With r²SCAN, we obtain for Y2MgAl4TiO12 in Pm a density of 4.78 g/cm³, an energy above competing phases of 96 meV/atom and a cohesive energy of 6.53 eV/atom.